Calculated properties

PET-MAD (a learned potential) gives Pb hopping along Si⁰-Pb(for Si²⁺)-O at a rough Si(001)/SiO2 interface (entry 7: Si-Si 2.40 Å, Si-O-Si 132°) a defect formation energy relative to the atom in c-Si of -0.482 eV and a ΔE of the hop of -0.000244 eV.
PET-MAD (a learned potential) gives As hopping along Si⁰-Si²⁺-O at a rough Si(001)/SiO2 interface (entry 27: Si-Si 2.45 Å, Si-O-Si 142°) a defect formation energy relative to the atom in c-Si of 1.27 eV and a ΔE of the hop of 1.14 eV.
r²SCAN (CP2K, relaxed) gives the Na jump along Al–O–Si(IV) (substitutional Al at one Si(IV) site) in amorphous SiO$_2$ model B (across 2: Si–O–Si = 117°) a defect formation energy relative to the atom in c-Si of -7.13 eV and a ΔE of the hop of 0.174 eV.
HSE06 (VASP, on relaxed structures) predicts that Ne hopping along Si⁰-Si²⁺-O at a Si(001)/SiO2 interface, model A (entry 12: Si-Si 2.33 Å, Si-O-Si 138°) has a defect formation energy relative to the atom in c-Si of -2.72 eV and an E$_m$ of 0.188 eV.
PET-MAD (a learned potential) gives Ge hopping along Si¹⁺-Si¹⁺-O at a Si(111)/SiO2 interface, model A (entry 16: Si-Si 2.30 Å, Si-O-Si 135°) a defect formation energy relative to the atom in c-Si of 3.60 eV and an E$_m$ of 0.346 eV.
HSE06 (VASP, on a learned potential's structure) predicts that the silicon diffusion step along Si³⁺–O–Ge (Si⁴⁺ replaced by Ge) at a -0.1% strained SiO$_2$/Si(110) interface (model A, crossing no. 1, Si–O–Si bond angle of 125°) has a defect formation energy relative to the atom in c-Si of 3.34 eV and a ΔE of the hop of -1.15 eV.
HSE06 (VASP, on relaxed structures) gives the O-Ge-O migration pathway of Pb at the Si(110)–SiO$_2$ boundary with Ge in place of Si⁴⁺ (structural model D, 158° and 135° Si-O-Si angles around site 28) a defect formation energy relative to the atom in c-Si of 0.743 eV and an E$_m$ of 0.912 eV.
PET-MAD (a learned potential) gives Sn hopping along Ge(for Si⁴⁺)-O-Sn(for Si⁴⁺) in amorphous SiO2, model A (across 18: Si-O-Si 132°) a defect formation energy relative to the atom in c-Si of 0.398 eV and a ΔE of the hop of -0.828 eV.
HSE06 predicts that the Si³⁺–Ge–O jump of C (Ge on one Si³⁺ site, entry 6, 2.32 Å Si–Si bond, 155° Si–O–Si angle) in -1.0%-strained a-SiO$_2$ with one V$_O$ has a defect formation energy relative to the atom in c-Si of 2.89 eV, a ΔE of the hop of 0.664 eV and an E$_m$ of 1.54 eV.
PET-MAD (a learned potential) gives the Si jump via Si(0)–C_Si–O, with C at the Si(III) position, in (110) Si/SiO$_2$ interface model D (entry no. 7: r_Si–Si = 2.23 Å, θ_Si–O–Si = 127°) a defect formation energy relative to the atom in c-Si of 1.22 eV and a ΔE of the hop of 0.0781 eV.
PET-MAD (a learned potential) predicts that carbon migrating along the S-Si(IV)-O linkage with sulfur in place of oxygen at the interface between Si(110) and SiO$_2$ at a strain of -0.1% (model A, around site 6, Si-O-Si angles of 128° and 138°) has a defect formation energy relative to the atom in c-Si of 3.36 eV and a ΔE of the hop of 1.48 eV.
PET-MAD (a learned potential) predicts that thallium migrating along the S-Si(IV)-O linkage with sulfur in place of oxygen at the interface between Si(110) and SiO$_2$ at a strain of -1.2% (model A, around site 17, Si-O-Si angles of 135° and 117°) has a defect formation energy relative to the atom in c-Si of 3.85 eV and a ΔE of the hop of 0.884 eV.